At the DFT-PBEsol level, Ta4Nb4C5P3 [Cm] shows a density of states within about 0.4 eV of the Fermi level of 0.647 states/eV per atom and an energy of mixing from TaNbP2 and TaNbC2 in the Pmm2 structure of 203.2 meV/atom.
At the DFT-PBEsol level, the (100) In5P4As surface [Imm2] (8.5 Å slab) shows an electron affinity of 3.84 eV.
According to DFT-r2SCAN, the (11-20) Cs4CdAsP surface [R3m] (9.3 Å slab) has an electron affinity of 1.84 eV.
According to DFT-PBE, the (100) Pt2Pd3 surface [C2/m] (8.1 Å slab) has a work function of 5.17 eV.